DFT results

4H-SiC, silicon vacancy neighboring a phosphorus dopant on a carbon site, polytype 4H, total charge Q = -3, local symmetry C_3v by HSE06 at r²SCAN's lattice => ⟨d(P–Si)⟩ over 3 Si neighbors of the defect P 2.184 angstrom
zinc blende Si0.5Ge0.5, phosphorus dopant on a germanium site neighboring a gallium dopant on a silicon site, ordered alloy, charge state 0, C_3v symmetry by PBEsol at r²SCAN's lattice => P–Si separation averaged over 3 neighbours of the defect's phosphorus atom (64-site supercell, single-k-point sampling) 2.335 angstrom